Simulation summary

r2SCAN with HSE06 band edges predicts that C on the P site in orthorhombic HgP<sub>2</sub> [Pna2<sub>1</sub>] (4a (0.01, 0.73, 0.15), allowed μ<sub>i</sub> giving the lowest defect ΔH<sub>f</sub>) has a formation energy ΔE<sub>f</sub> with the Fermi level at the center of the bandgap of 2.19 eV.
r2SCAN gives hexagonal barium aluminate [P6<sub>3</sub>] a closest Al–O contact distance of 1.74 Å and a closest Ba–O contact distance of 2.67 Å.
r2SCAN predicts that Au on Si's site next to Ga on Si's site in diamond cubic Si [Fd-3m] (remark: at or just beyond a band edge in HSE06) has a (2+/+) charge transition level above the VBM of -0.18 eV.
r2SCAN gives Y on the Zr site next to an O vacancy defect in monoclinic HZO (HfZrO<sub>4</sub>) [Pc] (ordered alloy) a (2+/+) charge transition level above the VBM of -0.15 eV, a (+/0) charge transition level above the VBM of 3.06 eV, a (0/-) charge transition level above the VBM of 3.64 eV and a (-/3-) charge transition level above the VBM of 4.46 eV.
r2SCAN gives La4As2O3S6 [Iba2] a hull distance of 0.0 meV atom⁻¹, an energy of cohesion of 5.43 eV/atom and a ρ of 4.58 g/cm³.
r2SCAN predicts that a self-localized electron in orthorhombic PtNa<sub>2</sub>Se<sub>2</sub> [Cmc2<sub>1</sub>] (remark: no self-trapped carrier was found) has an E<sub>trap</sub> of 0.00 eV.
r2SCAN+U predicts that the (001) surface plane of monoclinic ferric titanate (Fe<sub>2</sub>TiO<sub>5</sub>) [C2/c] (top layer O, then Ti, from the bulk band edges) has an E<sub>vac</sub> − E<sub>CBM</sub> of 4.54 eV.
r2SCAN predicts that the (112) surface plane of tetragonal ZnSrF<sub>4</sub> [I4<sub>1</sub>/a] (top layer F, then 2 F, from the bulk band edges) has an ionization energy of 8.93 eV.
HSE06 gives Te vacancy in Zn4TeSe3 [R3m] a (2+/0) charge transition level above the VBM of 0.22 eV and a (2+/0) charge transition level below the CBM of 1.30 eV.
r2SCAN with HSE06 band edges predicts that a Zr antisite on the Mg site in triclinic ZrMg<sub>4</sub>N<sub>4</sub> [P-1] (Wyckoff position 2i (0.24, 0.55, 0.93), at the chemical potential limit that most favours the defect) (remark: further charges may be stable) has a charge-state +2 formation energy (E<sub>F</sub> at the VB maximum) of -3.17 eV, a charge-state +1 formation energy (E<sub>F</sub> at the VB maximum) of -0.87 eV and a charge-state 0 formation energy (E<sub>F</sub> at the VB maximum) of 1.51 eV.
r2SCAN gives the (100) surface plane of koechlinite (MoBi<sub>2</sub>O<sub>6</sub>) (top layer O (out of 3 O), then 2 O (out of 3 O) and O, from the bulk band edges) an E<sub>vac</sub> − E<sub>CBM</sub> of 4.87 eV.
r2SCAN predicts that C on the S site next to Ti on the Mo site in molybdenite (molybdenum disulfide) [P6<sub>3</sub>/mmc] has an association energy (energy cost of separating the pair) for (C<sub>S</sub>–Ti<sub>Mo</sub>)<sup>×</sup> from C<sub>S</sub><sup>×</sup> + Ti<sub>Mo</sub><sup>×</sup> of -0.06 eV, an association energy (energy cost of separating the pair) for (C<sub>S</sub>–Ti<sub>Mo</sub>)′ from C<sub>S</sub><sup>×</sup> + Ti<sub>Mo</sub>′ of -0.08 eV and an association energy (energy cost of separating the pair) for (C<sub>S</sub>–Ti<sub>Mo</sub>)′′ from C<sub>S</sub><sup>×</sup> + Ti<sub>Mo</sub>′′ of -0.20 eV.